| Crystal | Symmetry | Theory | Enthalpy of formation [eV atom⁻¹] |
|---|---|---|---|
| Ir$_2$Os | Cmcm | r2SCAN+rVV10 | 0.02 |
| Sr3SiO5 | P4/ncc | DFT-PBEsol | -3.04 |
| AlFGe$_3$HKMg$_6$O$_{14}$ | P-1 | DFT (r2SCAN) | -2.57 |
| Bi$_2$LiNaSe$_4$ | R-3m | r2SCAN+rVV10 | -0.84 |
| Hf$_2$N$_{10}$Zr$_7$ | R-3m | DFT (r2SCAN) | -1.85 |
| B$_4$CsHf$_8$S$_{18}$Sc$_{12}$ | Pmm2 | r2SCAN+rVV10 | -1.83 |
| Au$_4$Pd$_5$Sc | Cmmm | DFT (r2SCAN) | -0.40 |
| AlCoLu | Pnma | DFT-PBEsol | -0.46 |